First-principles data

LaPtP in P-6m2 by r2SCAN+SOC -> volume per atom 21.2 Å^3/atom